low-density amorphous structure of InGaZnO4 at 4.75 grams per cubic centimetre, random atom, non-defective
functional: HSE06 ΔSCF on r2SCAN geometries
remark: not checked against measurements; a learned potential made the glass
average Zn 2p binding energy shift of the 4 Zn atoms coordinated by 3 O, with respect to the Zn average in the defect-free film: 0.56 eV
average Zn 2p binding energy shift of the 12 Zn atoms coordinated by 4 O, with respect to the Zn average in the defect-free film: -0.19 eV

amorphous In-Ga-Zn-O (In:Ga:Zn = 5:1:3), Zn atom (neighbours O at 1.89, 1.94, 1.99 and 2.02 Å; nearest metal Ga at 3.05 Å; 3.98 Å from the defect) at an O vacancy (charge +2; the missing O was bonded to 3 In and 1 Zn; nearest metals Zn at 2.1 Å, In at 2.5 Å, In at 2.8 Å, In at 2.9 Å and Zn at 3.2 Å)
functional: r2SCAN ΔSCF
remark: not checked against measurements; a learned potential made the glass; includes a lasting rearrangement of the glass; without the cell's charged background, about 0.2 eV higher per unit of positive charge
ΔBE(Zn 2p) relative to the Zn mean in the defect-free film: -0.12 eV

amorphous In-Ga-Zn-O (In:Ga:Zn = 2:1:1), Zn atom (neighbours O at 1.92, 1.93, 2.01 and 2.02 Å; nearest metal Zn at 2.83 Å; 2.23 Å from the defect) at interstitial H (charge +1; as a hydroxyl; nearest metals Zn at 2.2 Å, Ga at 2.4 Å, Zn at 2.4 Å, In at 2.6 Å and In at 2.8 Å)
functional: LAK ΔSCF on r2SCAN geometries
remark: not checked against measurements; a learned potential made the glass; without the cell's charged background, about 0.2 eV higher per unit of positive charge
ΔBE(Zn 2p) relative to the Zn mean in the defect-free film: 0.21 eV

wurtzite ZnO (space group P63mc), S on O's site next to a vacancy of O, charge +2, atom: Zn with 2 O at 1.87 Å and 1 S at 2.21 Å, 2.2 Å from the defect
functional: r2SCAN ΔSCF
remark: such values missed their lab check, which had only other elements
Zn 2p binding energy shift with respect to the pristine bulk: 1.80 eV
Zn 2p BE shift due to initial-state effects, relative to the perfect lattice: 2.35 eV
final-state term of the Zn 2p CLS (referenced to the defect-free bulk): -0.55 eV